NbRuRhGa [I-4m2] / DFT (r2SCAN) / quadrupole coupling size (Ga) 4.54 MHz / highest NQR line (Ga) 2.27 MHz
ScAu8Zn2 [C2/m] / DFT (r2SCAN) / quadrupole coupling size (Zn) 5.87 MHz / highest NQR line (Zn) 1.74 MHz
KV2O4(IO3)3 [Ima2] / DFT (r2SCAN) / quadrupole coupling size (V) 8.53 MHz / highest NQR line (V) 1.69 MHz
LiBeN [P21/c] / DFT (r2SCAN) / quadrupole coupling size (Be) 1.52 MHz / highest NQR line (Be) 0.766 MHz / field gradient Vzz (N) 1.60 ×10²¹ V/m² / field gradient's asymmetry (N) 0.33 / quadrupole coupling size (N) 0.790 MHz / highest NQR line (N) 0.657 MHz
K2CoS2 [Ibam] / r2SCAN+rVV10 / quadrupole coupling size (Co) 15.6 MHz / highest NQR line (Co) 3.25 MHz / field gradient Vzz (S) -4.24 ×10²¹ V/m² / field gradient's asymmetry (S) 0.09 / quadrupole coupling size (S) 7.11 MHz / highest NQR line (S) 3.56 MHz
Sc8PdZn2 [C2/m] / DFT (r2SCAN) / quadrupole coupling size (Zn) 12.5 MHz / highest NQR line (Zn) 3.69 MHz
Ca2Pd6GeB [R-3m] / DFT (r2SCAN) / quadrupole coupling size (Pd) 114 MHz / highest NQR line (Pd) 33.5 MHz / field gradient Vzz (Ge) -16.3 ×10²¹ V/m² / field gradient's asymmetry (Ge) 0.00 / quadrupole coupling size (Ge) 77.4 MHz / highest NQR line (Ge) 12.9 MHz
KCuPuBr6 [C2/c] / r2SCAN+U+rVV10 / quadrupole coupling size (Cu) 21.1 MHz / highest NQR line (Cu) 10.6 MHz
MgInTiCl6 [Cc] / r2SCAN+U+rVV10 / quadrupole coupling size (In) 35.5 MHz / highest NQR line (In) 5.91 MHz / field gradient Vzz (Ti) 8.67 ×10²¹ V/m² / field gradient's asymmetry (Ti) 0.43 / quadrupole coupling size (Ti) 51.8 MHz / highest NQR line (Ti) 10.9 MHz
CrTaMoO6 [C2/c] / r2SCAN+U / quadrupole coupling size (Ta) 852 MHz / highest NQR line (Ta) 180 MHz / field gradient Vzz (Mo) 10.7 ×10²¹ V/m² / field gradient's asymmetry (Mo) 0.94 / quadrupole coupling size (Mo) 5.71 MHz / highest NQR line (Mo) 1.53 MHz
BaCuTe2S4 [I-42m] / DFT (r2SCAN) / quadrupole coupling size (Cu) 8.37 MHz / highest NQR line (Cu) 4.19 MHz / field gradient Vzz (Te) -74.3 ×10²¹ V/m² / field gradient's asymmetry (Te) 0.00 / field gradient Vzz (S) 15.8 ×10²¹ V/m² / field gradient's asymmetry (S) 0.53
BaAsS3 [P21/c] / r2SCAN+rVV10 / quadrupole coupling size (As) 9.56 MHz / highest NQR line (As) 4.91 MHz
HfZn2Al [P4/mmm] / DFT (r2SCAN) / quadrupole coupling size (Zn) 14.4 MHz / highest NQR line (Zn) 4.25 MHz / field gradient Vzz (Al) 3.21 ×10²¹ V/m² / field gradient's asymmetry (Al) 0.00 / quadrupole coupling size (Al) 11.4 MHz / highest NQR line (Al) 3.41 MHz
LaMnAs2 [I4/mmm] / DFT (r2SCAN) / quadrupole coupling size (Mn) 5.84 MHz / highest NQR line (Mn) 1.75 MHz
Ca2CuBe2P3 [P63/mmc] / DFT (r2SCAN) / quadrupole coupling size (Cu) 73.4 MHz / highest NQR line (Cu) 36.7 MHz / field gradient Vzz (Be) -0.09 ×10²¹ V/m² / field gradient's asymmetry (Be) 0.00 / quadrupole coupling size (Be) 0.117 MHz / highest NQR line (Be) 0.058 MHz
Hf3In3Al2 [P-62m] / DFT (r2SCAN) / quadrupole coupling size (In) 144 MHz / highest NQR line (In) 23.7 MHz / field gradient Vzz (Al) 0.60 ×10²¹ V/m² / field gradient's asymmetry (Al) 0.00 / quadrupole coupling size (Al) 2.14 MHz / highest NQR line (Al) 0.643 MHz
CeNiZn2 [Cmcm] / DFT (r2SCAN) / quadrupole coupling size (Zn) 5.56 MHz / highest NQR line (Zn) 1.58 MHz
Sc2MgCo2 [Immm] / DFT (r2SCAN) / quadrupole coupling size (Mg) 12.3 MHz / highest NQR line (Mg) 3.55 MHz / field gradient Vzz (Co) -1.14 ×10²¹ V/m² / field gradient's asymmetry (Co) 0.66 / quadrupole coupling size (Co) 11.5 MHz / highest NQR line (Co) 2.36 MHz
Ba3NiRuSbO9 [P-3m1] / r2SCAN+U / quadrupole coupling size (Sb) 12.8 MHz / highest NQR line (Sb) 3.61 MHz
C16H14ClNO3S [P1] / r2SCAN+rVV10 / quadrupole coupling size (S) 27.6 MHz / highest NQR line (S) 15.1 MHz / field gradient Vzz (Cl) 34.6 ×10²¹ V/m² / field gradient's asymmetry (Cl) 0.10 / quadrupole coupling size (Cl) 68.4 MHz / highest NQR line (Cl) 34.2 MHz
PtC4O2N2H10Cl2 [P-1] / r2SCAN+rVV10 / quadrupole coupling size (O) 13.4 MHz / highest NQR line (O) 3.71 MHz / field gradient Vzz (Cl) 19.9 ×10²¹ V/m² / field gradient's asymmetry (Cl) 0.28 / quadrupole coupling size (Cl) 39.3 MHz / highest NQR line (Cl) 19.9 MHz
Pd2Zn2In [P4/mbm] / DFT (r2SCAN) / quadrupole coupling size (Zn) 9.70 MHz / highest NQR line (Zn) 2.89 MHz / field gradient Vzz (In) 1.75 ×10²¹ V/m² / field gradient's asymmetry (In) 0.00 / quadrupole coupling size (In) 32.6 MHz / highest NQR line (In) 5.44 MHz
Ba2Rh3PdSn4 [P-4m2] / DFT (r2SCAN) / quadrupole coupling size (Pd) 139 MHz / highest NQR line (Pd) 41.8 MHz
BaAuAl2 [R-3m] / DFT (r2SCAN) / quadrupole coupling size (Al) 6.61 MHz / highest NQR line (Al) 1.98 MHz
BaCoP [P21/c] / DFT (r2SCAN) / quadrupole coupling size (Co) 59.7 MHz / highest NQR line (Co) 12.0 MHz / field gradient Vzz (P) 3.15 ×10²¹ V/m² / field gradient's asymmetry (P) 0.37
KB3N2H12 [Cmcm] / DFT (r2SCAN) / quadrupole coupling size (N) 1.47 MHz / highest NQR line (N) 1.38 MHz
BiScS2 [P2/c] / r2SCAN+rVV10 / quadrupole coupling size (Sc) 2.84 MHz / highest NQR line (Sc) 0.608 MHz / field gradient Vzz (S) 5.87 ×10²¹ V/m² / field gradient's asymmetry (S) 0.01 / quadrupole coupling size (S) 9.86 MHz / highest NQR line (S) 4.93 MHz
Y3MgCuAu2In2 [Amm2] / DFT (r2SCAN) / quadrupole coupling size (Cu) 10.5 MHz / highest NQR line (Cu) 5.46 MHz / field gradient Vzz (In) -6.37 ×10²¹ V/m² / field gradient's asymmetry (In) 0.02 / quadrupole coupling size (In) 119 MHz / highest NQR line (In) 19.8 MHz
VOF [P21/c] / r2SCAN+U / quadrupole coupling size (O) 0.947 MHz / highest NQR line (O) 0.251 MHz / field gradient Vzz (F) -7.45 ×10²¹ V/m² / field gradient's asymmetry (F) 0.50
KCuCrSe3 [P21/m] / DFT (r2SCAN) / quadrupole coupling size (Cu) 19.4 MHz / highest NQR line (Cu) 10.6 MHz / field gradient Vzz (Cr) 1.24 ×10²¹ V/m² / field gradient's asymmetry (Cr) 0.23 / quadrupole coupling size (Cr) 4.49 MHz / highest NQR line (Cr) 2.26 MHz
Na2MnHf2Se6 [C2/m] / r2SCAN+rVV10 / quadrupole coupling size (Mn) 6.09 MHz / highest NQR line (Mn) 1.81 MHz / field gradient Vzz (Hf) -2.76 ×10²¹ V/m² / field gradient's asymmetry (Hf) 0.33 / quadrupole coupling size (Hf) 225 MHz / highest NQR line (Hf) 47.6 MHz
Cs2Sc2ZrTe6 [C2/m] / r2SCAN+rVV10 / quadrupole coupling size (Sc) 3.84 MHz / highest NQR line (Sc) 0.823 MHz / field gradient Vzz (Zr) -1.38 ×10²¹ V/m² / field gradient's asymmetry (Zr) 0.17 / quadrupole coupling size (Zr) 5.87 MHz / highest NQR line (Zr) 1.75 MHz